DFT results

Compound	Case	Functional	Remark	Result
bare (111)-oriented iridium surface	Si atom (in Cl3Si; bonded to 3 Cl, and to Ir of the surface) of reacted Si2Cl6 (split into Cl2Si (on Ir), Cl3Si (on Ir) and Cl (on Ir)), coverage 0.98 per nm²	r²SCAN ΔSCF on r²SCAN+rVV10 geometries	not checked against measurements; other products may be lower	Si 2p3/2 core-level shift relative to Si bonded to 3 Cl and one Si in gas-phase Si2Cl6 after adding the work function of the adsorbate-free surface -2.25 eV; initial-state part of the Si 2p3/2 XPS chemical shift relative to silicon with 3 Cl and one Si as bonded neighbors in Si2Cl6 vapor (work function of the surface before adsorption added) 0.04 eV; final-state term of the Si 2p3/2 CLS (ref. Si bound to 3 Cl and Si in Si2Cl6 gas, adsorbate-free surface WF added) -2.29 eV
clean (110) surface of RuAl	Si atom (in C5H16NSi2; bonded to N and 3 C) of reacted SiMe3(NHSiMe3) (split into C5H16NSi2 (on Ru) and CH3 (on Ru)), coverage 1.00 per nm²	RPBE ΔSCF on r²SCAN+rVV10 geometries	not checked against measurements; other products may be lower	core-level Si 2p3/2 binding-energy shift (relative to Si bonded to N and 3 C in gaseous SiMe3(NHSiMe3), after adding the adsorbate-free surface's work function) -0.43 eV
clean (100) surface of TiN	Si atom (bonded to C and 3 Cl, and to N of the surface) of intact adsorbed Si(nPr)Cl3, coverage 0.86 per nm²	r²SCAN ΔSCF on r²SCAN+rVV10 geometries	not checked against measurements; at best metastable, as a reacted form is lower; a bond of the surface opens	core-level Si 2p3/2 binding-energy shift (relative to Si bonded to C and 3 Cl in gaseous Si(nPr)Cl3, after adding the adsorbate-free surface's work function) -3.68 eV; initial-state part of the Si 2p3/2 shift (relative to Si bonded to C and 3 Cl in gaseous Si(nPr)Cl3, after adding the adsorbate-free surface's work function) -1.25 eV; final-state (screening) part of the Si 2p3/2 shift (relative to Si bonded to C and 3 Cl in gaseous Si(nPr)Cl3, after adding the adsorbate-free surface's work function) -2.43 eV
bare (111)-oriented copper surface	Si atom (bonded to 3 H, and to 2 Cu of the surface) of intact adsorbed Si2H6, coverage 1.14 per nm²	RPBE ΔSCF on r²SCAN+rVV10 geometries	not checked against measurements; partly dissociated, with a bond stretched by over 18%; at best metastable, as a reacted form is lower	Si 2p3/2 core-level shift relative to Si bonded to 3 H and one Si in gas-phase Si2H6 after adding the work function of the adsorbate-free surface -2.13 eV
Si(100)-(2×1), with one H on each dimer atom	Si atom (in Cl3Si; bonded to 3 Cl, and to Si of the surface) of the adsorbed product of the step Si-H* + SiCl4 → Si-SiCl3* + HCl, coverage 0.85 per nm²	r²SCAN ΔSCF on r²SCAN+rVV10 geometries	not checked against measurements; the product may have lower forms	Si 2p3/2 chemical shift referenced to the silicon atom bonded to 4 Cl in the free SiCl4 molecule -3.19 eV; Si 2p3/2 BE shift, initial-state part (reference: Si bonded to 4 Cl in gas-phase SiCl4) -1.17 eV; Si 2p3/2 core-level shift minus its initial-state part, relative to Si bonded to 4 Cl in gas-phase SiCl4 -2.02 eV
dehydrated a-SiO2 (strained, exposed Si sites, 1.4 free OH nm⁻²)	Si atom (in Cl3Si; bonded to 3 Cl, and to O of the surface) of reacted SiHCl3 (split into Cl3Si (on O) and H (on Si)), coverage 0.69 per nm²	r²SCAN ΔSCF on r²SCAN+rVV10 geometries	not checked against measurements; one small patch, and a learned potential made the glass; the surface is metastable, as it has a lower form; other products may be lower	E_B(Si 2p3/2) − E_B(Si 2p3/2 of gaseous SiHCl3, site bonded to H and 3 Cl) -0.22 eV; initial-state part of the Si 2p3/2 shift (relative to Si bonded to H and 3 Cl in gaseous SiHCl3) 0.38 eV; final-state (screening) part of the Si 2p3/2 shift (relative to Si bonded to H and 3 Cl in gaseous SiHCl3) -0.60 eV
bare (0001)-oriented cobalt surface	Si atom (in C2H6Si; bonded to 2 C, and to 2 Co of the surface) of the adsorbed product of the step SiMe3* → SiMe2* + Me* (earlier: SiMe3(NMe2) dissociates at its bond to NMe2), coverage 1.19 per nm²	RPBE ΔSCF on r²SCAN+rVV10 geometries	not checked against measurements; the product may have lower forms	core-level Si 2p3/2 binding-energy shift (relative to Si bonded to N and 3 C in gaseous SiMe3(NMe2), after adding the adsorbate-free surface's work function) -1.83 eV
amorphous Al2O3 with 7.2 OH per nm²	Si atom (in Cl2HSi; bonded to H and 2 Cl, and to O of the surface) of reacted SiHCl3 (split into Cl2H2OSi (with OH from the slab, with no bond to the surface) and Cl (on Al)), coverage 0.90 per nm²	r²SCAN ΔSCF on r²SCAN+rVV10 geometries	not checked against measurements; one small patch, and a learned potential made the glass; the surface is metastable, as it has a lower form; other products may be lower	E_B(Si 2p3/2) − E_B(Si 2p3/2 of gaseous SiHCl3, site bonded to H and 3 Cl) -1.53 eV; initial-state part of the Si 2p3/2 shift (relative to Si bonded to H and 3 Cl in gaseous SiHCl3) -0.85 eV; final-state (screening) part of the Si 2p3/2 shift (relative to Si bonded to H and 3 Cl in gaseous SiHCl3) -0.68 eV
a-HfO2 functionalized with OH at 6.7 groups/nm²	Si atom (bonded to 3 C and Cl) of intact adsorbed SiMe3Cl, coverage 0.84 per nm²	HSE06 ΔSCF on r²SCAN+rVV10 geometries	not checked against measurements; one small patch, and a learned potential made the glass	Si 2p3/2 XPS chemical shift vs. Si bonded to 3 C and one Cl in gas-phase TMCS -0.68 eV
clean (10-10) surface of AlN	Si atom (in C4H13N2Si; bonded to H and 2 N, and to N of the surface) of reacted SiH(NMe2)3 (split into C4H13N2Si (on Al and N) and C2H6N (on Al)), coverage 1.08 per nm²	r²SCAN ΔSCF on r²SCAN+rVV10 geometries	not checked against measurements; other products may be lower	core-level Si 2p3/2 binding-energy shift (relative to Si bonded to H and 3 N in gaseous SiH(NMe2)3) 0.21 eV; initial-state part of the Si 2p3/2 shift (relative to Si bonded to H and 3 N in gaseous SiH(NMe2)3) 1.53 eV; final-state (screening) part of the Si 2p3/2 shift (relative to Si bonded to H and 3 N in gaseous SiH(NMe2)3) -1.32 eV
clean (110) surface of GaAs	Si atom (in Cl3Si; bonded to 3 Cl, and to As of the surface) of reacted SiCl4 (split into Cl3Si (on As) and Cl (on Ga)), coverage 0.74 per nm²	r²SCAN ΔSCF on r²SCAN+rVV10 geometries	not checked against measurements; other products may be lower	Si 2p3/2 chemical shift referenced to the silicon atom bonded to 4 Cl in the free SiCl4 molecule -2.38 eV; Si 2p3/2 BE shift, initial-state part (reference: Si bonded to 4 Cl in gas-phase SiCl4) -0.18 eV; Si 2p3/2 core-level shift minus its initial-state part, relative to Si bonded to 4 Cl in gas-phase SiCl4 -2.20 eV
bare Ru(0001)	Si atom (in BrSi; bonded to Br, and to 3 Ru of the surface) of reacted SiBr4 (split into BrSi (on Ru) and 3 × Br (on Ru)), coverage 0.99 per nm²	RPBE ΔSCF on r²SCAN+rVV10 geometries	not checked against measurements; other products may be lower	shift in Si 2p3/2 core ionisation energy (binding energy plus adsorbate-free surface work function) relative to silicon attached to 4 Br in SiBr4 gas -5.16 eV
pristine (001) facet of C54-type TiSi2	Si atom (bonded to 4 Cl) of intact adsorbed SiCl4, coverage 0.64 per nm²	RPBE ΔSCF on r²SCAN+rVV10 geometries	not checked against measurements; the thin slab distorts; the surface is metastable, as it has a lower form; at best metastable, as a reacted form is lower	shift in Si 2p3/2 core ionisation energy (binding energy plus adsorbate-free surface work function) relative to silicon attached to 4 Cl in SiCl4 gas -3.08 eV
bare (111)-oriented rhodium surface	Si atom (bonded to 3 Cl and Si; one of 2 alike) of intact adsorbed Si2Cl6, coverage 1.01 per nm²	PBEsol ΔSCF on r²SCAN+rVV10 geometries	not checked against measurements; at best metastable, as a reacted form is lower	Si 2p3/2 core-level shift relative to Si bonded to 3 Cl and one Si in gas-phase Si2Cl6 after adding the work function of the adsorbate-free surface -1.55 eV
clean NiSi(010) (Pnma setting, b the shortest axis)	Si atom (bonded to H and 3 C) of intact adsorbed SiHMe3, coverage 0.89 per nm²	PBEsol ΔSCF on r²SCAN+rVV10 geometries	not checked against measurements; the thin slab distorts; the surface is metastable, as it has a lower form	core-level Si 2p3/2 binding-energy shift (relative to Si bonded to H and 3 C in gaseous SiHMe3, after adding the adsorbate-free surface's work function) -0.86 eV
(110) surface of molybdenum with a 2×1 superstructure of oxygen in threefold hollows at half-monolayer coverage	Si atom (in SiH2; bonded to 2 H, and to 2 O of the surface) of reacted SiH2I2 (split into SiH2 (on O) and 2 × I (on Mo)), coverage 0.89 per nm²	r²SCAN ΔSCF on r²SCAN+rVV10 geometries	not checked against measurements; other products may be lower	chemical shift of the silicon 2p3/2 binding energy relative to Si with 2 H and 2 I neighbours in SiH2I2 vapour, with the surface's pre-adsorption work function added -1.04 eV; initial-state contribution to the Si 2p3/2 core-level shift relative to Si bonded to 2 H and 2 I in gas-phase SiH2I2, after adding the work function of the adsorbate-free surface 0.53 eV; final-state (screening) part of the Si 2p3/2 shift (relative to Si bonded to 2 H and 2 I in gaseous SiH2I2, after adding the adsorbate-free surface's work function) -1.57 eV